Simulation summary

Compound  System  Method  Remark  Result
amorphous In-Zn oxide (In:Zn = 2:1)  In atom (bonded to 5 O; to 6 O without the defect; 3.64 Å from the defect) at an O vacancy (charge 0; the missing O was bonded to 1 In and 2 Zn; nearest metals Zn at 1.7 Å, In at 1.8 Å, Zn at 2.4 Å, In at 3.5 Å and In at 3.5 Å)  LAK on r2SCAN geometries  such values missed their lab check, which had only other elements; a learned potential made the glass; includes a lasting rearrangement of the glass  quadrupole coupling C_Q of ¹¹⁵In -143 MHz
clean rutile-TiO2(110) slab  F atom (bonded to 2 Ti of the surface) of reacted MoF6 (split into F4MoO (with O from the slab, on O and Ti) and 2 × F (on Ti)), coverage = 0.87/nm2  r2SCAN ΔSCF on r2SCAN+rVV10 geometries  not checked against measurements; other products may be lower  core-level F 1s binding-energy shift (relative to F bonded to Mo in gaseous MoF6) -2.63 eV; initial-state part of the F 1s shift (relative to F bonded to Mo in gaseous MoF6) -1.21 eV; final-state (screening) part of the F 1s shift (relative to F bonded to Mo in gaseous MoF6) -1.42 eV
In-Zn-O in the amorphous phase (In:Zn at. ratio 1:1)  O atom (bonded to 3 In and 2 Zn; 3.95 Å from the defect) at interstitial H (charge +1; as a hydroxyl; nearest metals In at 2.6 Å, Zn at 2.6 Å, In at 2.6 Å, In at 2.7 Å and In at 3.2 Å)  DFT (r2SCAN)  such values missed their lab check; a learned potential made the glass  quadrupole coupling C_Q of ¹⁷O 1.19 MHz; field-gradient asymmetry η 0.22
amorphous HfO2 with a surface OH density of 6.7 nm⁻²  surface Hf atom (bonded to 6 O, and to F of the adsorbate; 3.3 Å below the adsorbate-free surface's top heavy atom) beside intact adsorbed SiMe3F, coverage = 0.84/nm2  PBEsol ΔSCF on r2SCAN+rVV10 geometries  its lab check passed, but had no case like this; one small patch, and a learned potential made the glass; less sure for a transition metal in a compound  core-level Hf 4f7/2 binding-energy shift (relative to the substrate's own line) 0.30 eV
gas-phase ligand-exchange reaction SnH2Cl2 + AlH3 → SnH3Cl + AlH2Cl  -  transition-state theory with Eckart tunneling on CCSD(T)//ωB97X-D3(BJ)  not checked against measurements; part of the path wasn't followed, so the barrier may be higher; overstated, as the saddle lies below the reactants; its basis overbinds saddles with such heavy atoms, so the barrier is probably too low  log10 of the rate constant in cm³ molecule⁻¹ s⁻¹ (100 °C, high-pressure limit) -9.4; log10 of the rate constant in cm³ molecule⁻¹ s⁻¹ (200 °C, high-pressure limit) -9.4; log10 of the rate constant in cm³ molecule⁻¹ s⁻¹ (300 °C, high-pressure limit) -9.5; log10 of the rate constant in cm³ molecule⁻¹ s⁻¹ (400 °C, high-pressure limit) -9.9
aqueous-phase equilibrium with reactants [Ag(C2H8N2)(H2O)2]⁺ + C2H8N2 and products [Ag(C2H8N2)2]⁺ + 2 H2O  ligand, in any protonation state: ethylenediamine  r2SCAN-D4/SMD//B3LYP-D4 with 12 explicit outer waters  the same calculation in ωB97M-V/SMD missed its lab check; the method's mean absolute error on like measurements is 2.9 log units; a structure keeps a stray imaginary mode  log10 of the binding constant at 25 °C 5.8
W_Hf defect near the amorphous HfO2/1L WS2 interface  distance to interface 1 = 2.8 Å, in a-HfO2, O coordination number 6  HSE06+D3(BJ)  one site in one model; one charge is only metastable; not converged with the cell's size; this method missed its lab check; includes rebonding  vertical level above valence band of monolayer WS2 (charge 0 to +1) 1.56 eV; relaxation energy after the vertical transition (charge 0 to +1) 1.40 eV; mass-weighted displacement ΔQ between the charge states (+1/0) 7.0 amu^½ Å
the reaction Rh(CH2CHCH2)(CO)2* → Rh(CH2CHCH)(CO)2* + H* on Rh(111) precovered with 9.9 H per nm²  1.01 nm² cell  harmonic transition-state theory on RPBE//rev-vdW-DF2  the barrier may be too high, as the path starts above the reactants' lowest state; may be too fast, as any rise to the separated fragments isn't counted  log10 of the forward rate constant in s⁻¹ (200 °C) -4.4; log10 of the forward rate constant in s⁻¹ (300 °C) -1.6; log10 of the forward rate constant in s⁻¹ (400 °C) 0.4; log10 of the reaction probability per collision from the gas (300 °C, if the layer doesn't block it) -9.0